First-principles data

Formula	Symmetry	System	Theory	Remark	Result	measured
H3O⁺-assisted cleavage of the Si–O bond by HF in water for the Si(OSiH3)2(OH)-OH cluster model of SiO2	-	with 3 extra water molecules treated explicitly, 1 mol L⁻¹ preassembled etchant, via an associative pathway	ωB97M-V/SMD//B3LYP-D4	this method missed its lab check	gas-phase electronic contribution to ΔG‡ at 25 °C -29.0 kJ mol⁻¹; continuum solvation term of the activation Gibbs energy ΔG‡ at 25 °C 15.3 kJ mol⁻¹; contribution of the zero-point energy change to the free energy of activation at 25 °C 17.7 kJ mol⁻¹; thermal enthalpy term ΔH‡_therm of the Gibbs energy of activation at 25 °C -4.1 kJ mol⁻¹; entropic component of the activation free energy (−TΔS, 25 °C) 66.6 kJ mol⁻¹	-
amorphous InGaZnO4 of low density (5.24 g/cm³)	-	O atom (neighbours Ga at 1.91 Å (which has 4 O), Zn at 1.97 Å (4 O), Zn at 2.04 Å (4 O), In at 2.32 Å (4 O); 3.29 Å from the defect) at an O vacancy holding one H (charge 0; as H on metal; the missing O was bonded to 1 In, 1 Ga and 1 Zn; nearest metals Zn at 2.1 Å, Ga at 2.2 Å, In at 2.3 Å, Zn at 2.8 Å and In at 3.0 Å)	HSE06 on r²SCAN geometries	a learned potential made the glass; this form is never the stable one in HSE06	s-orbital spin population in the atom's PAW sphere 0.013 electrons; on-site p spin magnetisation within the PAW radius 0.061 electrons	-
elementary step AlClF2* → AlClF* + F* at the Al/Ni-terminated (110) surface of NiAl	-	-	rev-vdW-DF2	this method missed its lab check	activation energy from the adsorbed reactant 0.78 eV; energy of the activated complex relative to the reactant in the gas phase -1.12 eV	-
Re at the Σ7 (321)/[-111] symmetric tilt GB in bcc Mo	-	one solute per 0.93 nm² of boundary area	r2SCAN	not checked against measurements	free-surface segregation energy, ΔE_seg^FS, relative to substitutional solute in bulk Mo, for the lowest-energy site on either fracture surface (negative = segregation favored) -0.11 eV	-
β-Si3N4(0001) with 6.0 Si-H and 6.0 NH per nm²	-	reaction Si-H* + RuO4 → Si-(RuO4·H)*, 1.50 nm² cell	rev-vdW-DF2//r²SCAN+rVV10	not checked against measurements	reaction energy to the adsorbed products relative to the separated reactants (annealed surface) -2.87 eV	-
SiH2(NEt2)2 adsorbed on bare C54-TiSi2(001)	-	molecularly adsorbed at 0.64 per nm²	optB88-vdW	partly dissociated, with a bond stretched by over 18%; the thin slab distorts; the surface is metastable, as it has a lower form	shortest N(adsorbate)-Ti(surface) bond length 2.21 angstrom	-
sinoite (disilicon dinitride oxide)	-	P(N) defect, each chemical potential set to the energy per atom of the pure element	rev-vdW-DF2 with HSE06 band edges	not converged with the cell's size; not checked against measurements	defect formation energy E^f for a mid-gap Fermi level 3.88 eV; equilibrium charge state for a mid-gap Fermi level 0.00 e	-
diamond-cubic germanium	Fd-3m	Li(i) defect	HSE06 + a hydrogenic model with r²SCAN's band mass	an unsure finite-size correction; a lower state may be missing; spin-orbit coupling matters here, and is left out; too shallow, from the light mass at Γ; this method missed its lab check	trap level E_t − E_v (+1/0) 0.76 eV; trap depth E_c − E_t (+1/0) 0.00 eV	Ge (Fd-3m): defect level below the conduction band = 0.0093 eV (for Li, donor, interstitial), defect level below the conduction band = 9.89 meV (for Li, interstitial donor)
Y-doped wurtzite GaN with Y on 33.3% of cation sites	-	biaxially strained (+1%) (0001) film, single Ga32Y16N48 SQS, coherent polarization reversal through the layered hexagonal phase	HSE06 on r²SCAN+rVV10 geometries	not checked against measurements	switching barrier E_b 290.1 meV per formula unit	-
reaction Ru(cymene)(chd)* + O* → Ru(cyclo[C(CH(CH2)(CH3))CHCHC(CH3)CHCH])(chd)* + OH* on Ru(10-15)	-	chd: 1,3-cyclohexadiene, cymene: p-cymene	RPBE//rev-vdW-DF2	close to its periodic image, so may depend on the cell's size; the barrier may be far too high, as the path may not begin at the reactant's lowest pose	energy barrier measured from the isolated adsorbed reactants 2.30 eV	-
wurtzite Al0.75Sc0.25N with B on 2.08% of the cation sites	-	stress-free, one quasi-random Al35Sc12BN48 cell	r²SCAN+rVV10	-	effective coordination number around N 3.8; mean bond distance of N to its bonded neighbours 1.917 angstrom	-
amorphous InGaO_x (In/Ga = 3/1)	-	O atom (bonded to 2 In and 1 Ga at 1.86 to 2.17 Å), quenched structure 4, no defects	LAK on r²SCAN geometries	such values missed their lab check; a learned potential made the glass	¹⁷O quadrupole coupling C_Q (eQV_zz/h) 5.29 MHz	-
fully oxygen-covered TiN(111), with the O adatoms extending the N sublattice and a third of them carrying H	-	surface Ti atom (bonded to 2 O and 3 N, and to O of the adsorbate; 1.2 Å below the adsorbate-free surface's top heavy atom; one of 2 alike) beside reacted O3 (split into O (on Ti) and O2 (on Ti)), 1.08 nm⁻² coverage	r²SCAN+rVV10	an idealized termination; other products may be lower	shortest Ti–O bond 2.03 angstrom; longest Ti–O bond length 2.05 angstrom; shortest Ti–N bond 2.05 angstrom; longest Ti–N bond length 2.08 angstrom; titanium–oxygen bond distance to the adsorbate 2.05 angstrom	-
a 5-layer stack of WSe2 in AbA BcB AbA BaB AcA stacking	-	sites lettered from the bottom, anions in capitals	r²SCAN+rVV10	-	interlayer distance between the facing atomic planes of layers 1 and 2 from the bottom 3.278 angstrom; interlayer distance between the facing atomic planes of layers 2 and 3 from the bottom 3.271 angstrom; interlayer distance between the facing atomic planes of layers 3 and 4 from the bottom 3.259 angstrom; interlayer distance between the facing atomic planes of layers 4 and 5 from the bottom 3.279 angstrom	-
TS of the ligand exchange IrF6(g) + SiH2Cl2(g) → IrClF5(g) + SiH2ClF(g)	-	quartet path, step 2 of 2	ωB97X-D3(BJ)	-	imaginary frequency ν‡ (absolute value) 120 cm⁻¹; total Hirshfeld charge of the reactant 1 fragment -0.22 e; N_α − N_β on the first reactant fragment 2.09	-
the gas-phase reaction WCl5 + H2O → WCl4(OH) + HCl	-	-	transition-state theory on r²SCAN-D4//PBE0-D3(BJ)	not checked against measurements; spin-orbit coupling is treated only roughly; the barrier from the reactants' complex may be much higher	common logarithm of the pseudo-unimolecular rate constant in s⁻¹ at 200 °C with the co-reactant at 100 Pa 2.4; common logarithm of the pseudo-unimolecular rate constant in s⁻¹ at 300 °C with the co-reactant at 100 Pa 2.5; common logarithm of the pseudo-unimolecular rate constant in s⁻¹ at 400 °C with the co-reactant at 100 Pa 2.6	-